According to PBEsol+DMFT, Pd substituting for Al in fluorite-type PtAl2 (space group Fm-3m) (1 in 16) has a maximum PM-phase persistent d-shell moment of 0.011 Bohr magnetons and a largest instantaneous d-shell magnetic moment of 0.740 Bohr magnetons.
According to DFT (PBEsol), the Rb<sub>Ba</sub> defect in tetragonal perovskite barium titanate (1 in 8) (remark: doubtful: two programs disagree under PBEsol) has a substitutional energy of 4.76 eV.